Simulation summary

BaAg2SiS2Te2 in C2 | WC | mean electron effective mass: 0.20 m_e
LiZn2GaS4 in I-42m | DFT-PBEsol | mean electron effective mass: 0.22 m_e
LiTlRuH6 in P312 | DFT-r2SCAN | mean electron effective mass: 0.65 m_e
In3GaAl2P6 in Pmm2 | DFT-r2SCAN (remark: doubtful) | mean electron effective mass: 0.36 m_e
SnSbO2I in I4mm | DFT-r2SCAN | mean electron effective mass: 0.30 m_e
Cs2TaSCl5 in I4mm | N12 | mean electron effective mass: 2.22 m_e
Ba2Mg2Bi2O in P6_3/mmc | TASK | mean electron effective mass: 0.31 m_e
Na3CrH6 in R-3 | PBEsol+SOC | mean electron effective mass: 0.97 m_e
Rb2K2HgP2 in R-3m | DFT-PBEsol | mean electron effective mass: 0.29 m_e
CsKAuBi in Ama2 | DFT-HSE06 | mean electron effective mass: 0.22 m_e
Ca6ZrO8 in Fm-3m | SCAN | mean electron effective mass: 0.73 m_e
BaAsH in P2_1/m | DFT-r2SCAN | mean electron effective mass: 0.45 m_e
AlInSi2O7 in C2 | DFT (LDA) | mean electron effective mass: 0.45 m_e
MgZnGeSe4 in I-4 | WC | mean electron effective mass: 0.21 m_e
HfZrGe2O8 in I-4 | DFT-PBEsol | mean electron effective mass: 0.84 m_e
RbLaO2 in R-3m, on the lattice of KLaO2 | r²SCAN+D3(BJ) | mean electron effective mass: 0.65 m_e
Ba2LiAgP2 in C2/m | DFT-r2SCAN (remark: doubtful) | mean electron effective mass: 0.41 m_e
MgGa2SeSTe2 in P1 | DFT-PBEsol | mean electron effective mass: 0.20 m_e
Sr2SbAs5 in Cm | HISS | mean electron effective mass: 0.30 m_e
Pt3S5O in R3 | HSE06+D3(BJ) (remark: doubtful) | mean electron effective mass: 0.46 m_e
BaRaCaSeO6 in F-43m | r²SCAN+D3(BJ) | mean electron effective mass: 0.51 m_e
OsRuAs4 in P2/m | OFR2 (remark: doubtful) | mean electron effective mass: 0.35 m_e
Cs4CuBr3 in Cmmm | vdW-DF2 | mean electron effective mass: 0.61 m_e
AsSb3Se2Te4 in R3m | r²SCAN+D3(BJ) (remark: doubtful: the gap is so narrow that the bands may be inverted) | mean electron effective mass: 0.22 m_e
ScInPbI6 in P312 | OFR2 | mean electron effective mass: 2.54 m_e
MgCaZn3Te5 in Imm2 | DFT-HSE06 | mean electron effective mass: 0.16 m_e
Li2BaSnTe2Se2 in Fmm2 | DFT-r2SCAN | mean electron effective mass: 0.40 m_e
ZnCd5Se2Te4 in P3m1 | AM05 (remark: doubtful: the gap is so narrow that the bands may be inverted) | mean electron effective mass: 0.05 m_e
Cu2Ga2S3Se in Cm | DFT-r2SCAN | mean electron effective mass: 0.10 m_e
NaGeP in P6_3mc | M11-L | mean electron effective mass: 0.32 m_e
Mg3CdO4 in Pmm2 | DFT-r2SCAN | mean electron effective mass: 0.32 m_e
In2SeBr6 in I4/m | DFT-PBEsol | mean electron effective mass: 0.46 m_e